Calculated properties

Crystal, Space group, Case, Theory, Vacuum work function [eV]
Zr2Ta3Ge4, "Pnma, No. 62", (011) face, r2SCAN, 4.25